{"compound": "monoclinic MoSeTe", "space_group": "Pm", "method": "HSE06+D3(BJ)", "wavenumber of the lowest-lying optical phonon at the Brillouin zone centre (negative if imaginary) [cm-1]": 101.3}